| Compound | Method | net Bader charge of the adsorbate [e] | Δφ on adsorption at 1.02 nm² per adsorbate [eV] | Wavenumber of the stiffest harmonic adsorbate mode [cm⁻¹] |
|---|---|---|---|---|
| adsorbed RuO(C$_2$H$_5$)F$_3$ on Ru(0001) | rev-vdW-DF2 | -1.57 | 0.55 | 3007 |